{"compound": "CoC (cobalt monocarbide)", "space_group": "No. 216", "method": "r2SCAN+rVV10", "theoretical density [g/cm^3]": 6.25, "energy relative to competing phases [meV atom⁻¹]": 637, "cohesive energy (E_coh) [eV per atom]": 5.71, "D(E_F) [per eV per atom]": 0.34}
{"compound": "BiGeSe4", "space_group": "No. 14", "method": "r2SCAN+rVV10", "calculated smallest valence-to-conduction band separation at the same k-point [eV]": 1.10}
{"compound": "OsMg2TlO6", "space_group": "No. 5", "method": "PBE0", "calculated band-gap energy [eV]": 2.95}
{"compound": "VIrBi2Te6", "space_group": "No. 2", "method": "r2SCAN+rVV10", "E_f [eV per atom]": -0.29}
{"compound": "GaAg2BO4", "space_group": "No. 7", "method": "r2SCAN", "E_f [eV per atom]": -1.47}
{"compound": "Ir2PtO6", "space_group": "No. 166", "method": "r2SCAN", "E_f [eV per atom]": -0.62}
{"compound": "BeMgSi(210) slab", "space_group": "No. 216", "method": "r2SCAN", "work function Φ [eV]": 4.06}
{"compound": "Th4Cr3N8", "space_group": "No. 139", "method": "PBEsol", "largest local moment [μ_B]": 1.13, "μ_0M_s [T]": 0.00, "modulus of the electron spin polarization P(E_F) [%]": 0.00, "lowest energy among non-FM spin configurations, referenced to FM [meV per magnetic atom]": -57}
{"compound": "Ca4O3", "space_group": "Pmm2", "method": "r2SCAN", "volume per atom [Å³/atom]": 17.5}
{"compound": "Cu3ZrO4", "space_group": "P-1", "method": "r2SCAN", "calculated band-gap energy [eV]": 0.00}
{"compound": "VCrTe4", "space_group": "No. 14", "method": "r2SCAN+rVV10", "volume per atom [Å³/atom]": 25.5}
{"compound": "Nb2ZrO7", "space_group": "No. 19", "method": "r2SCAN+rVV10", "E_f [eV per atom]": -3.19}
{"compound": "SnNa4Te4(112) slab", "space_group": "No. 114", "method": "r2SCAN", "surface energy σ [J/m2]": 0.25}
{"compound": "MnTa5Ti2", "space_group": "No. 224", "method": "r2SCAN", "E_f [eV per atom]": 0.05}
{"compound": "Rh3CoO6", "space_group": "No. 5", "method": "r2SCAN+U", "E_f [eV per atom]": -1.05}
{"compound": "TcMgO3", "space_group": "No. 148", "method": "r2SCAN", "largest local moment [μ_B]": 1.66, "μ_0M_s [T]": 0.00, "lowest energy among non-FM spin configurations, referenced to FM [meV per magnetic atom]": -115}
{"compound": "MnSiO4(321) slab", "space_group": "No. 109", "method": "r2SCAN", "surface energy σ [J/m2]": 1.54}
{"compound": "Ca2Si (dicalcium silicide)", "space_group": "No. 189", "method": "r2SCAN", "magnetic moment per atom [μ_B/atom]": 0.00}
{"compound": "AuZn2In", "space_group": "Pmmn", "method": "r2SCAN+rVV10", "calculated band-gap energy [eV]": 0.00}
{"compound": "AuSr2Sb", "space_group": "No. 225", "method": "r2SCAN+rVV10", "magnetic moment per atom [μ_B/atom]": 0.00}
{"compound": "CoPd5Ge3", "space_group": "P-62m", "method": "r2SCAN", "magnetic moment per atom [μ_B/atom]": 0.15}
{"compound": "CoGe (cobalt monogermanide)", "space_group": "No. 14", "system": "(100) face", "method": "r2SCAN", "surface energy σ [J/m2]": 1.02}
{"compound": "Fe7Co3Al10", "space_group": "P2/m", "method": "r2SCAN", "magnetic moment per atom [μ_B/atom]": 0.00}
{"compound": "FeMn3Zr2", "space_group": "No. 40", "method": "r2SCAN", "largest local moment [μ_B]": 3.16, "μ_0M_s [T]": 0.00, "modulus of the electron spin polarization P(E_F) [%]": 0.00, "lowest energy among non-FM spin configurations, referenced to FM [meV per magnetic atom]": -36}